Computed values

## AlLaFe2O6 (R3, No. 146)
mBJ results
remark: doubtful
hole conductivity effective mass (directional harmonic mean): 3.384 m_0